* single-layer CuInP₂S₆ with the CuInP₂S₆ structure, at +1% biaxial strain, uniform polarization reversal at fixed lattice: r²SCAN+rVV10 (remark: not checked against measurements) switching barrier 263.99 meV per 10-atom cell
* a CuInP2S6-type monolayer of CuInP2Se6, uniform polarization reversal at fixed lattice: r²SCAN (remark: not checked against measurements) switching barrier 159.54 meV per 10-atom cell